Calculated properties

DFT-PBEsol predicts that ordered In₀.₅Al₁.₅O₃ (R3) has a formation energy of -2.70 eV/atom.

DFT-PBE gives manganese tantalum carbide (MnTaC₂) (Amm2) (remark: doubtful: it includes the strain energy of another functional's geometry) a formation energy of 0.47 eV/atom.

PET-MAD-S 1.6 (machine-learned potential) gives PbZnSSe (P3m1) (remark: without LO-TO splitting) a highest zone-center phonon frequency of 319 cm-1.

DFT-r2SCAN gives silver thallium sulfide (AgTlS₂) (I-4m2) a volume of 22.4 Å³/atom.

DFT-PBE gives scandium gallium oxide (ScGaO₃) (R32) (remark: doubtful: it includes the strain energy of another functional's geometry) a formation energy of -2.61 eV/atom.

CHGNet 0.3.0 (machine-learned potential) gives Al₂BAs₃ (P3m1) (using the Ga₂BAs₃ cell parameters) a shear modulus (Hill average) of 9.62 GPa, a Young's modulus (Hill average) of 27.56 GPa, an elastic constant C11 of 74.51 GPa, an elastic constant C12 of 62.71 GPa, an elastic constant C13 of 57.61 GPa and an elastic constant C33 of 111.0 GPa.

PET-MAD-S 1.6 (machine-learned potential) predicts that ε-FeSi (P2₁3) ((111)-plane biaxial strain: -1%) has a volume of 10.6 Å³/atom.

DFT-PBEsol gives CsHClF (Ima2) a volume of 24.1 Å³/atom.

DFT (LDA) predicts that AuSbS2 (C2/m) (at 0.5 GPa) has a density of states at the Fermi level of 0.233 states/eV per atom and a mean Fermi velocity of 8.299 10⁵ m/s.

WC gives Pt (Fm-3m) a density of states within about 0.2 eV of the Fermi level of 1.810 states/eV per atom, a mean Fermi velocity of 4.228 10⁵ m/s, a shear modulus (Hill average) of 65.30 GPa, a Young's modulus (Hill average) of 182.1 GPa, an elastic constant C11 of 348.9 GPa and an elastic constant C12 of 257.5 GPa. When Pt (Fm-3m) is measured, the shear modulus is 64.1 GPa, the Young's modulus is 168 GPa (293 K), the C11 is 347 GPa (cubic, single crystal, 298 K) and the C12 is 250.7 GPa (cubic, single crystal).

DFT-PBE gives MgZnO2 (R-3m) (+1% biaxial strain in the (0001) plane) a lattice constant a of 3.068 Å, a lattice constant c of 29.55 Å, a density of 5.033 g/cm³, a mean distance to the nearest neighbour of 2.148 Å, a shortest distance from Zn to its first shell of neighbours of 2.169 Å and a longest distance from Zn to its first shell of neighbours of 2.179 Å.

HSE03 gives tantalum vanadium oxide (Ta₃VO₁₀) (Amm2) (under +4.5% shear between [001] and [100]) a computed smallest direct gap of 3.086 eV.

HSE06@PBE predicts that Cd2SeS (Pmn21) (+1% biaxial strain in the (001) plane) has a computed smallest direct gap of 1.460 eV.

DFT (LDA) predicts that Li2N2S3O3 (C2) (remark: doubtful) has a longest distance from Li to its first shell of neighbours of 2.237 Å.

DFT-HSE06 predicts that chromium silicide (CrSi₂) (P6₄22) (-2.25% equibiaxial strain in (0001), other strain components zero) has a computed smallest direct gap of 1.692 eV. In experiments on unstrained CrSi2 (P6222), the smallest direct gap is 0.67 eV (optical absorption).

DFT-PBE gives BiMoN3 (P4mm) a density of states within about 0.2 eV of the Fermi level of 0.130 states/eV per atom.